Computed values

compound, symmetry, case, theory, remark, E_surf [J/m²]
MgZnO2, P-6m2, "(11-20) surface, 5.3 Å film", rigid-ion Morse (force field), -, 1.15
CoNiB2(100) surface, Pmn21, 7.4 Å slab, DFT (PBEsol), -, 3.15
orthorhombic perovskite magnesium metagermanate(001) surface, -, 5.0 Å slab, WC, doubtful: it includes the strain energy of another functional's geometry, 1.31
rutile germania(101) surface, -, 9.7 Å slab, PET-OMAD-S (machine-learned potential), -, 1.61